GaNb2F11 in Ibam, No. 72; r²SCAN shifted to the HSE06 gap; photon energy hν at the 1 per micron onset of direct absorption 3.89 eV; computed absorption threshold measured from the band-gap energy 0.14 eV; photon energy hν at the 10 per micron onset of direct absorption 4.08 eV; α_direct at λ = 589 nm 0.00 per μm; ideal solar cell efficiency for a 0.5 μm thick absorber with direct absorption only 0.1 %
EuRu4Sb12 in Im-3, 99Ru Mössbauer spectrum; DFT-r2SCAN; chemical isomer shift of Ru relative to ruthenium metal -0.51 mm/s; Ru Mössbauer quadrupole coupling constant e²qQ 0.46 mm/s; zz component of the Ru electric-field-gradient tensor in its principal axis system 5.89 ×10²¹ V/m²; quadrupole asymmetry parameter for ruthenium 0.00